Y₉Bi₅O₅ in P4/n
functional: r²SCAN+rVV10
calculated bandgap: 0.00 eV

Pb3HfO8 in P2/c
functional: HSE06
calculated smallest direct gap: 1.47 eV

Li₂Ca₂MgSn₂Te₆ in R3̄m
functional: r²SCAN+rVV10
calculated density: 4.94 g/cc
cohesive energy: 3.49 eV/atom

A15 V3Ge in Pm-3n
functional: r2SCAN
remark: the magnetic order is undecided
magnetic moment: 0.12 μ_B/atom

Pr5As2O10Cl in C2/m
functional: r2SCAN
remark: 4f moments left out
magnetic moment: 0.00 μ_B/atom

Ni₅O₈ in R3̄m, neutral Va_Ni center
functional: r²SCAN+U
change in total cell magnetization due to one vacancy: 0.00 Bohr magnetons

Li2HgCl4 in Imma, (010) surface
functional: r²SCAN+rVV10
remark: from the mean of two faces 0.6 eV apart
electron affinity (semilocal DFT): 4.57 eV
ionization energy (IE) calculated with a semilocal XC functional: 7.18 eV

TiNb2C2 in C2/c
functional: r2SCAN
volume per atom: 12.9 Å3/atom

CdI2-type SiS2 in P-3m1
functional: HSE06+D3
calculated bandgap: 2.23 eV

Na₃InTe₂ in Pn3̄m
functional: r²SCAN+rVV10
calculated density: 3.64 g/cc
E_hull (compound itself excluded from the hull): 119 meV/atom
cohesive energy: 2.63 eV/atom
electronic density of states at the Fermi level N(E_F): 0.07 per eV per atom

CuAl(100) surface in P2/m
functional: r2SCAN
E_vac − E_F: 4.29 eV

I-Cu₂WS₄(001) surface in I4̄2m
functional: r2SCAN
ionization potential: 5.87 eV

Hf₄Sn₂N₃ in P3̄m1
functional: r2SCAN
volume per atom: 15.3 Å3/atom

Ba₃ZnO₄ in Pmc2₁
functional: r2SCAN
volume per atom: 19.0 Å3/atom

Th₁₁O₁₂Te₁₀ in I4/mmm, face: (1 1 12)
functional: r²SCAN+rVV10
Wulff-averaged surface energy: 0.54 J m-2
Wulff area fraction of the main facet family: 66 %
flatness of the crystal's equilibrium form: 4.02
elongation of the Wulff polyhedron: 1
sphericity of the equilibrium crystal shape: 0.68
ΔE_f (5 nm particle): -2.920 eV/atom

Y₅Ni₂Bi(001) surface in I4/mcm, treated as non-magnetic
functional: r2SCAN
surface energy per unit area: 0.80 J m-2